Simulation summary

- dehydrated amorphous SiO$_{2}$ with 1.4 free OH groups per nm² and strained, exposed Si atoms, reaction O-H* + Ru(tmm)(CO)3 → O-Ru(CO)3(tmm·H)* (Ru(tmm)(CO)3 = tricarbonyl(trimethylenemethane)ruthenium) at a full inhibitor layer of butanethiol (bound by BuSH → C4H9S* + H*; 0.7 per nm²), 1.45 nm² supercell, gas pressure 10 Pa: transition-state theory on HSE06-D3(BJ)//r2SCAN+rVV10 (remark: not checked against measurements; from a constrained structure, not a true saddle; one patch of a glass that a learned potential made; the slab has a lower form; the true top may be higher; with estimated vibrations) lg(k$_{rev}$/s⁻¹), T = 250 °C 0.5
- pristine TiN(100), reaction Ru(cymene)(chd) → Ru(cymene)* + chd* (Ru(cymene)(chd) = (1,3-cyclohexadiene)(p-cymene)ruthenium) at a full inhibitor layer of acetylacetone (enol) (bound by Hacac → C5H7O2* + ½ H2; 3.4 per nm²), 1.78 nm² of surface per supercell: optB88-vdW//r2SCAN+rVV10 (remark: not checked against measurements; a surface atom is drawn up, over an unknown barrier; from a constrained structure, not a true saddle) E$_{TS}$ relative to the separated reactants 6.03 eV